Calculated properties

1. galena (PbS) (Fm-3m): GGA-PBE calculated widest gap near the Fermi level 0.308 eV, calculated gap between filled and empty levels 0.308 eV [experiment: band gap 0.42 eV (300 K)]
2. triclinic ordered YGaAl0.5In0.5N3 (No. 1), neutral Y-site vacancy (V_{Y}) (site 1 of 2), 36-atom simulation cell: HSE calculated widest gap near the Fermi level 0.974 eV, calculated gap between filled and empty levels 0.876 eV, net spin moment of the cell 3 μB, largest spin moment on one atom 0.629 μB
3. Zn5S4Te (Cm), P substituting for S (site 2 of 4), 1 in 12: TPSS calculated widest gap near the Fermi level 1.031 eV, calculated gap between filled and empty levels 0.000 eV
4. HfZrO4 (P21/m): HSE06@PBE calculated widest gap near the Fermi level 6.251 eV, calculated gap between filled and empty levels 6.251 eV